Q: What does PBEsol + Landauer transport give for Ti at the Σ7(321)[-111] symmetric tilt GB in fcc Cu (substituting for Cu, 1.05 solute atoms per nm²) (remark: the same calculation in r2SCAN missed its lab check on pure metals' clean boundaries; may not be converged)?
A: The specific resistance added to the clean boundary's is 0.13 fΩ m², the specific resistance is 0.286 fΩ m², the mean electron reflection probability is 24.7 % and the Landauer conductance per area is 0.8633 ×10¹⁵ S/m².